{"formula": "a-SiO2 (4.1 OH/nm²)", "case": "reaction C2F3O2* + H* → CF3COOH at a full inhibitor layer of CF3COOH (bound by CF3COOH + OH* → C2O2F3* + H2O; 3.4 per nm²), simulation cell cross-section 1.45 nm²", "xc": "transition-state theory on ωB97M-V//r2SCAN+rVV10", "remark": "r2SCAN+rVV10 missed its lab check on layers' densities and losses; a lower path may exist; one patch of a glass that a learned potential made; the adsorbed product is no minimum; the loss may only thin the layer; the products lie above the transition state; the slab has a lower form", "log10 of the net rate per site in s⁻¹ at 150 °C, ignoring competing reactions": 2.0, "log10 of the net rate per site in s⁻¹ at 250 °C, ignoring competing reactions": 5.0, "log10 of the net rate per site in s⁻¹ at 350 °C, ignoring competing reactions": 6.7, "log10 of the net rate per site in s⁻¹ at 450 °C, ignoring competing reactions": 7.6}